Simulation summary

Formula	Case	Method	Remark	E_seg vs. slab center (negative favors segregation) [eV per La]
a free-standing (111) film of 6 cation layers cut from monoclinic (P21/c) HfO2	bare, doped with 2 La for Hf and 1 O vacancy per 49 Å² cell, dopants in the second cation layer	r2SCAN on r2SCAN+rVV10 geometries	the same calculation in r2SCAN+rVV10 missed its lab check	-0.734
unsupported 6-cation-layer Hf0.5Zr0.5O2 (001) slab cleaved from the monoclinic P21/c phase	Hf and Zr alternating by plane, 2×1 in-plane cell, bare surfaces, substitutional La on Hf (2) and O vacancies (1) per 53 Å² cell, dopants in the subsurface cation layer at the face with the lower undoped vacuum level	r2SCAN on r2SCAN+rVV10 geometries	the same calculation in r2SCAN+rVV10 missed its lab check; the doped film is only metastable	0.020